Calculated properties

MgHgSi2Sb4 (I-4) was studied in WC, where its formation enthalpy equals 0.06 eV atom⁻¹.